{"formula": "diffusion of the pair of substitutional Mg and a vacancy on Si sites along the (011) twin boundary in C54 TiSi2", "case": "with a the shortest axis and c the longest", "xc": "r2SCAN meta-GGA", "remark": "not checked against measurements", "migration energy along [100] [eV]": 1.64, "migration energy along [01-1] [eV]": 1.58, "lowest-direction migration energy relative to bulk [eV]": 0.48, "migration barrier in the easiest direction minus the bulk's, plus the segregation energy [eV]": -0.19}
{"formula": "third transition state in the aqueous cleavage of the Si-N bond of Si(OSiH3)(NH2)2-NHSiH3 (a cluster model of silicon oxynitride) by HF2⁻ with NH4⁺", "case": "3 further explicit waters, etchant at 1 mol/L, its parts already together, associative path; at this point: Si-F forms", "xc": "ωB97M-V/SMD//B3LYP-D4", "bond order (Wiberg) of the Si–N linkage to the departing fragment": 0.78, "IAO partial charge of the central Si [e]": 1.85, "q_IAO(leaving N) [e]": -1.19, "Wiberg bond index (WBI) for the incipient Si–F bond": 0.06}